Simulation summary

formula	space group	system	functional	result
Pt2CuAl3	P4/mmm	-	TM	density of states N(E) averaged over approximately E_F ± 0.4 eV 0.289 states/eV per atom
Al4Sb3N	Cm	-	GGA-PBEsol	density of states N(E) averaged over approximately E_F ± 0.4 eV 0.232 states/eV per atom
Cu4Sn	I4/m	-	DFT-LDA	density of states N(E) averaged over approximately E_F ± 0.4 eV 0.266 states/eV per atom
Ta4NiIr7	C2/m	+2% (001) biaxial strain	GGA-PBEsol	density of states N(E) averaged over approximately E_F ± 0.4 eV 0.603 states/eV per atom; energy difference ΔE with respect to the unstrained lattice 17.76 meV per atom; direction-averaged in-plane stress σ_ip (positive for tension) 9.309 GPa